Computed values

Compound & Space group & System & Functional & LDA energy relative to the lower-energy structure reported for its trial [meV per atom] \\
\hline
Al2 Ca1 S4 & I$\bar{4}$ & compare: structure & LDA against the same structure & 59 \\
MgPt & P213 & compare: structure & LDA against the same structure & 166 \\
Fe2P-type Pt$_{2}$Ge & - & compare: structure & LDA against the same structure & 34 \\
Ca1 Cd1 Sn1 & P$\bar{6}$2m & compare: structure & LDA against the same structure & 25 \\
Mg1 O4 Te1 & Cmmm & compare: structure & LDA against the same structure & 21 \\